- single Ca atom on freestanding 1H-WS2 monolayer with two adjacent S column vacancies (four S atoms missing): HSE06+rVV10 on r2SCAN+rVV10 geometries (remark: not checked against measurements; assumes that the spin changes freely) barrier to pass through the sheet from where it lands 4.06 eV
- gaseous TiF4(NCMe), name: (acetonitrile)tetrafluorotitanium: ωB97X-D3(BJ) Ti-F distance (center to ligand) 1.756 Å, Ti-N distance 2.343 Å, smallest F-Ti-F angle 99 degrees, largest F-Ti-F angle 118 degrees, smallest F-Ti-N angle 81 degrees, largest F-Ti-N angle 180 degrees
- SiH* dissociation into H* and Si* on Br-covered Mo(110) (6.2 Br atoms nm⁻²), in-plane cell area 1.12 nm²: rev-vdW-DF2 (remark: not checked against measurements) reaction energy (each species adsorbed separately) -0.11 eV
- hydroxylated (0001) surface of α-Al2O3 with a bridging OH density of 15.3 nm⁻², C atom (in C10H14IrO4; bonded to 3 H and C; one of 4 alike) of the adsorbed product of the step O-H* + Ir(acac)3 → O-Ir(acac)2* + Hacac, at a coverage of 0.73/nm²: r2SCAN on r2SCAN+rVV10 geometries (remark: the product may have lower forms) Bader charge of C (ground state) 0.01 e, Bader charge of C (with the core hole, counting its charge) -1.11 e, adsorbate's gain of Bader electrons with the core hole (which overstates the charge transfer) 0.16, range of the initial-state C 1s shifts over the like atoms (highest less lowest) 0.47 eV